{"compound": "CaCuSb", "space_group": "P4/nmm", "method": "a learned potential, on slabs that it relaxed and DFT didn't", "average surface energy of the equilibrium crystal shape from slabs relaxed with a machine-learned potential rather than DFT [J m⁻²]": 0.73, "area fraction of the dominant facet family in the Wulff shape (MLIP-relaxed slabs, no DFT relaxation) [%]": 57, "Wulff shape flatness (MLIP-relaxed slabs, no DFT relaxation)": 1.39, "elongation of the equilibrium crystal shape from slabs relaxed with a machine-learned potential rather than DFT": 1, "Wulff shape sphericity (MLIP-relaxed slabs, no DFT relaxation)": 0.89}
{"compound": "LaInTe", "space_group": "P4/nmm", "method": "a learned potential, on slabs that it relaxed and DFT didn't", "average surface energy of the equilibrium crystal shape from slabs relaxed with a machine-learned potential rather than DFT [J m⁻²]": 0.61, "area fraction of the dominant facet family in the Wulff shape (MLIP-relaxed slabs, no DFT relaxation) [%]": 53, "Wulff shape flatness (MLIP-relaxed slabs, no DFT relaxation)": 1.24, "elongation of the equilibrium crystal shape from slabs relaxed with a machine-learned potential rather than DFT": 1, "Wulff shape sphericity (MLIP-relaxed slabs, no DFT relaxation)": 0.93}
{"compound": "SrPtSb", "space_group": "P6̄m2", "method": "a learned potential, on slabs that it relaxed and DFT didn't", "average surface energy of the equilibrium crystal shape from slabs relaxed with a machine-learned potential rather than DFT [J m⁻²]": 0.94, "area fraction of the dominant facet family in the Wulff shape (MLIP-relaxed slabs, no DFT relaxation) [%]": 58, "Wulff shape flatness (MLIP-relaxed slabs, no DFT relaxation)": 1.06, "elongation of the equilibrium crystal shape from slabs relaxed with a machine-learned potential rather than DFT": 1, "Wulff shape sphericity (MLIP-relaxed slabs, no DFT relaxation)": 0.95}
{"compound": "Ge5Te2", "space_group": "P-3m1", "method": "a learned potential, on slabs that it relaxed and DFT didn't", "average surface energy of the equilibrium crystal shape from slabs relaxed with a machine-learned potential rather than DFT [J m⁻²]": 0.42, "area fraction of the dominant facet family in the Wulff shape (MLIP-relaxed slabs, no DFT relaxation) [%]": 50, "Wulff shape flatness (MLIP-relaxed slabs, no DFT relaxation)": 2.23, "elongation of the equilibrium crystal shape from slabs relaxed with a machine-learned potential rather than DFT": 1, "Wulff shape sphericity (MLIP-relaxed slabs, no DFT relaxation)": 0.82}
{"compound": "Ti₅Ga₄", "space_group": "P6₃/mcm", "system": "face: (0 0 1)", "method": "a learned potential, on slabs that it relaxed and DFT didn't", "average surface energy of the equilibrium crystal shape from slabs relaxed with a machine-learned potential rather than DFT [J m⁻²]": 2.00, "area fraction of the dominant facet family in the Wulff shape (MLIP-relaxed slabs, no DFT relaxation) [%]": 33, "Wulff shape flatness (MLIP-relaxed slabs, no DFT relaxation)": 1.05, "elongation of the equilibrium crystal shape from slabs relaxed with a machine-learned potential rather than DFT": 1, "Wulff shape sphericity (MLIP-relaxed slabs, no DFT relaxation)": 0.97, "relative area of the {001} form in the equilibrium morphology (slabs optimised with a machine-learning force field, not by DFT) [%]": 0.00}
{"compound": "Cs2Ga2Te5", "space_group": "C2/c", "method": "a learned potential, on slabs that it relaxed and DFT didn't", "average surface energy of the equilibrium crystal shape from slabs relaxed with a machine-learned potential rather than DFT [J m⁻²]": 0.20, "area fraction of the dominant facet family in the Wulff shape (MLIP-relaxed slabs, no DFT relaxation) [%]": 50, "Wulff shape flatness (MLIP-relaxed slabs, no DFT relaxation)": 1.05, "elongation of the equilibrium crystal shape from slabs relaxed with a machine-learned potential rather than DFT": 2.46, "Wulff shape sphericity (MLIP-relaxed slabs, no DFT relaxation)": 0.84}
{"compound": "LaZr₂Si", "space_group": "P4₂/n", "method": "a learned potential, on slabs that it relaxed and DFT didn't", "average surface energy of the equilibrium crystal shape from slabs relaxed with a machine-learned potential rather than DFT [J m⁻²]": 1.33, "area fraction of the dominant facet family in the Wulff shape (MLIP-relaxed slabs, no DFT relaxation) [%]": 45, "Wulff shape flatness (MLIP-relaxed slabs, no DFT relaxation)": 1, "elongation of the equilibrium crystal shape from slabs relaxed with a machine-learned potential rather than DFT": 1.18, "Wulff shape sphericity (MLIP-relaxed slabs, no DFT relaxation)": 0.94}
{"compound": "Li₁₂SiCl₁₆", "space_group": "I4̄3m", "system": "face: (1 0 0)", "method": "a learned potential, on slabs that it relaxed and DFT didn't", "average surface energy of the equilibrium crystal shape from slabs relaxed with a machine-learned potential rather than DFT [J m⁻²]": 0.14, "area fraction of the dominant facet family in the Wulff shape (MLIP-relaxed slabs, no DFT relaxation) [%]": 97, "Wulff shape flatness (MLIP-relaxed slabs, no DFT relaxation)": 1, "elongation of the equilibrium crystal shape from slabs relaxed with a machine-learned potential rather than DFT": 1, "Wulff shape sphericity (MLIP-relaxed slabs, no DFT relaxation)": 0.81, "relative area of the {100} form in the equilibrium morphology (slabs optimised with a machine-learning force field, not by DFT) [%]": 97}